Computed values

r²SCAN ΔSCF on r²SCAN+rVV10 geometries gives an F atom (in ClFH; bonded to Cl) of reacted ClF3 (split into ClF (on H) and 2 × F (on Ge)) on (2×1)-reconstructed Ge(100) surface with each dimer atom capped by one H (coverage = 0.78/nm2) (remark: other products may be lower; less sure, as electrons probably drifted into a level that the hole pulls down) a F 1s core-level binding energy (CLBE, from the surface's pre-adsorption vacuum level, aligned to one measured peak) of 686.83 eV.
PBEsol ΔSCF on r²SCAN+rVV10 geometries predicts that an F atom (in C4F3; bonded to C; F-C 1.30 Å) of reacted hexafluorobutadiene (split into 3 × F (on Al) and C4F3 (on Al and N)) on bare (10-10) face of AlN (coverage = 1.08/nm2) (remark: its lab check passed, but had no case like this; other products may be lower) has a F 1s core-level binding energy (CLBE, from the surface's pre-adsorption vacuum level, aligned to one measured peak) of 691.98 eV.
HSE06 ΔSCF on r²SCAN+rVV10 geometries gives a surface F atom (bonded to Hf, and to Al of the adsorbate; 0.1 Å above the adsorbate-free surface's top heavy atom) beside intact adsorbed AlMe3 on fluorinated monoclinic HfO2(-111), with 18.3 F per nm² (coverage 0.76 per nm²) (remark: its lab check passed, but had no case like this; the surface is metastable, as it has a lower form; partly dissociated, with a bond stretched by over 18%; at best metastable, as a reacted form is lower; a bond of the surface opens) a F 1s core-level binding energy (CLBE, from the surface's pre-adsorption vacuum level, aligned to one measured peak) of 693.10 eV.
r²SCAN ΔSCF on r²SCAN+rVV10 geometries predicts that an F atom (bonded to S; F-S 1.65 Å; one of 2 alike) of intact adsorbed SF4 on Ir(111) surface with a 1/4 ML (2×2) oxygen overlayer in fcc hollow sites (coverage = 0.98/nm2) (remark: its lab check passed, but had no case like this; at best metastable, as a reacted form is lower) has a F 1s BE (vs. E_F, one-point calibration to experiment) of 684.82 eV.